BiSc3Se2Te3S, 2D form; GGA-PBE (remark: doubtful); electron affinity: 5.00 eV
LiMgPtSn (space group F-43m), point defect Zn_{Mg}, 1 out of 8; GGA-PBEsol; substitution energy E_sub: 0.64 eV
HfZrTi6N8 (space group Amm2); GGA-PBE; formation energy per atom: -1.71 eV atom⁻¹
HfSnS2Se2 (space group Pm), point defect Hf_{i}^0, 24-site supercell, all Δμ = 0 relative to the elemental phases; r2SCAN+rVV10 (remark: doubtful: it includes the strain energy of another functional's geometry); defect formation enthalpy ΔH_f: -2.94 eV
Na2LiSn (space group P63/mmc), (10-10) slab, d_slab = 8.7 Å; DFT-LDA; surface energy γ: 0.74 J/m²
WSe2, Ga substituting for W in a sheet, 1 in 12; GGA-PBEsol; cell length a: 3.305 Å; thickness between the outermost atoms: 3.378 Å; mean dopant-site bond length (CN = 6): 2.590 Å; relative change in area per atom: 2.145 %
SnSi2CGe2 (space group Imm2), (010) slab, d_slab = 3.8 Å; PET-OMat-S (machine-learned potential); surface energy γ: 0.75 J/m²
MgSnSiO5 (space group Amm2); GGA-PBE; formation energy per atom: -2.12 eV atom⁻¹